With LAK with a full core hole on r2SCAN geometries, we obtain for an O atom (neighbours Ga at 2.04 Å (which has 5 O), In at 2.15 Å (6 O), In at 2.18 Å (6 O), In at 2.22 Å (6 O)) in In-Ga-O in the amorphous phase (In:Ga at. ratio 3:1) (quenched structure 5, no defects, broadening of 1 eV, energy axis shifted so the ZnO peak matches experiment) (remark: such values missed their lab check; a learned potential made the glass) an oxygen K-edge XAS onset (0.25 Mb cross-section threshold) of 531.76 eV, an O K-edge XAS intensity-weighted average energy (IWAE, 528–548 eV) of 538.50 eV, an O K-edge XAS peak position (1st of 3 peaks) of 533.6 eV, a position of the 2nd of 3 oxygen K-edge absorption peaks of 537.5 eV and a photon energy at the 3rd of 3 O K-edge absorption maxima of 539.9 eV.

With r2SCAN with a full core hole, we obtain for an O atom (of a hydroxyl; neighbours Zn at 2.06 Å (which has 4 O), Zn at 2.14 Å (5 O), Ga at 2.15 Å (5 O); H at 0.970 Å; 0.97 Å from the defect) at interstitial H (charge +1; as a hydroxyl; nearest metals Zn at 2.5 Å, Zn at 2.5 Å, Ga at 2.7 Å, Zn at 2.9 Å and Zn at 3.3 Å) in Ga-Zn-O in the amorphous phase (Ga:Zn at. ratio 1:5) (broadened by 1 eV, energy scale aligned to the experimental peak of ZnO) (remark: such values missed their lab check; a learned potential made the glass) an oxygen K-edge XAS onset (0.25 Mb cross-section threshold) of 533.11 eV, an O K-edge XAS intensity-weighted average energy (IWAE, 528–548 eV) of 539.10 eV, an O K-edge XAS peak position (1st of 2 peaks) of 535.6 eV and a position of the 2nd of 2 oxygen K-edge absorption peaks of 540.6 eV.

With LAK with a full core hole on r2SCAN geometries, we obtain for an O atom (neighbours Ga at 1.88 Å (which has 4 O), In at 2.18 Å (5 O), In at 2.25 Å (4 O), In at 2.34 Å (5 O); 2.6 Å from the defect) at an O vacancy (charge 0; the missing O was bonded to 3 In; nearest metals In at 1.9 Å, In at 2.0 Å, In at 2.6 Å, Ga at 2.7 Å and Ga at 3.2 Å) in amorphous In-Ga-Zn-O (In:Ga:Zn = 2:1:3) (broadened by 1 eV, energy scale aligned to the experimental peak of ZnO) (remark: such values missed their lab check; a learned potential made the glass) an oxygen K-edge XAS onset (0.25 Mb cross-section threshold) of 531.40 eV, an O K-edge XAS intensity-weighted average energy (IWAE, 528–548 eV) of 538.34 eV, an O K-edge XAS peak position (1st of 4 peaks) of 533.2 eV, a position of the 2nd of 4 oxygen K-edge absorption peaks of 536.1 eV, a photon energy at the 3rd of 4 O K-edge absorption maxima of 539.4 eV and a position of the 4th of 4 absorption peaks at the O K edge of 545.6 eV.

With r2SCAN with half a core hole, we obtain for an O atom (neighbours Ga at 1.84 Å (which has 4 O), Zn at 1.92 Å (4 O), Zn at 1.92 Å (4 O)) in Ga-Zn-O in the amorphous phase (Ga:Zn at. ratio 1:2) (quenched structure 6, no defects, broadening of 1 eV, energy axis shifted so the ZnO peak matches experiment) (remark: such values missed their lab check; a learned potential made the glass) an oxygen K-edge XAS onset (0.25 Mb cross-section threshold) of 532.05 eV, an O K-edge XAS intensity-weighted average energy (IWAE, 528–548 eV) of 538.99 eV and an O K-edge absorption peak energy (single peak) of 538.7 eV.

Calculations on an O atom (of a hydroxyl; neighbours Ga at 1.94 Å (which has 4 O), Zn at 2.19 Å (4 O), Zn at 2.21 Å (4 O); H at 0.989 Å; 0.99 Å from the defect) at interstitial H (charge +1; as a hydroxyl; nearest metals Ga at 2.4 Å, Ga at 2.6 Å, Zn at 2.7 Å, Zn at 2.9 Å and In at 3.2 Å) in low-density amorphous InGaZnO4 (4.75 g/cm³) (broadened by 1 eV, energy scale aligned to the experimental peak of ZnO) with r2SCAN with half a core hole (remark: such values missed their lab check; a learned potential made the glass) yield an oxygen K-edge XAS onset (0.25 Mb cross-section threshold) of 533.93 eV, an O K-edge XAS intensity-weighted average energy (IWAE, 528–548 eV) of 539.99 eV, an O K-edge XAS peak position (1st of 3 peaks) of 535.6 eV, a position of the 2nd of 3 oxygen K-edge absorption peaks of 537.9 eV and a photon energy at the 3rd of 3 O K-edge absorption maxima of 540.0 eV.

With r2SCAN with half a core hole, we obtain for an O atom (neighbours Zn at 1.95 Å (which has 4 O), Zn at 1.98 Å (4 O), In at 2.13 Å (5 O), In at 2.28 Å (5 O); 2.48 Å from the defect) at an O vacancy (charge 0; the missing O was bonded to 2 In and 2 Zn; nearest metals Zn at 1.7 Å, In at 1.9 Å, In at 2.3 Å, Zn at 2.3 Å and Zn at 2.9 Å) in In-Zn-O in the amorphous phase (In:Zn at. ratio 1:5) (broadened by 1 eV, energy scale aligned to the experimental peak of ZnO) (remark: such values missed their lab check; a learned potential made the glass; it may ionize in a larger cell) an oxygen K-edge XAS onset (0.25 Mb cross-section threshold) of 531.35 eV, an O K-edge XAS intensity-weighted average energy (IWAE, 528–548 eV) of 538.51 eV, an O K-edge XAS peak position (1st of 3 peaks) of 533.6 eV, a position of the 2nd of 3 oxygen K-edge absorption peaks of 539.4 eV and a photon energy at the 3rd of 3 O K-edge absorption maxima of 541.8 eV.

With r2SCAN with a full core hole, we obtain for a random O atom in In-Ga-O in the amorphous phase (In:Ga at. ratio 1:2) (without defects) (remark: such values missed their lab check; a learned potential made the glass) a mean of 64 site-resolved O K-edge NEXAFS onsets (threshold of 0.25 Mb, spectra broadened by 1 eV and calibrated to the experimental peak of ZnO) of 532.34 eV, a photon energy at which the O K-edge absorption cross-section rises to 0.25 Mb (lowest of 64 sites, 1 eV broadening, calibrated on the experimental ZnO peak) of 531.20 eV, a maximum O K-edge absorption onset over 64 sites (cross-section threshold 0.25 Mb, 1 eV broadening, calibrated to the measured ZnO peak) of 533.42 eV, a 1σ spread in the O K-edge onset energy across 64 sites of 0.46 eV, a mean O K-edge absorption onset over the 12 sites bonded to 3 Ga (cross-section threshold 0.25 Mb, 1 eV broadening, calibrated to the measured ZnO peak) of 532.95 eV and a ⟨E_onset⟩ of O K-edge XAS over the 16 sites bound to 2 In and 1 Ga (σ = 0.25 Mb, 1 eV smearing, energy scale set by the measured ZnO peak) of 531.92 eV.

With r2SCAN with half a core hole, we obtain for an O atom (neighbours Ga at 1.86 Å (which has 4 O), Ga at 1.92 Å (4 O), Ga at 1.95 Å (3 O); 2.98 Å from the defect) at an O vacancy (charge 0; the missing O was bonded to 2 Ga and 1 Zn; nearest metals Ga at 1.6 Å, Ga at 1.7 Å, Zn at 1.8 Å, Ga at 3.7 Å and Zn at 3.9 Å) in amorphous In-Ga-Zn oxide (In:Ga:Zn = 1:3:2) (1 eV broadening, energy scale calibrated to ZnO's measured peak) (remark: such values missed their lab check; a learned potential made the glass) an oxygen K-edge XAS onset (0.25 Mb cross-section threshold) of 532.40 eV, an O K-edge XAS intensity-weighted average energy (IWAE, 528–548 eV) of 539.18 eV, an O K-edge XAS peak position (1st of 3 peaks) of 535.6 eV, a position of the 2nd of 3 oxygen K-edge absorption peaks of 538.6 eV and a photon energy at the 3rd of 3 O K-edge absorption maxima of 546.9 eV.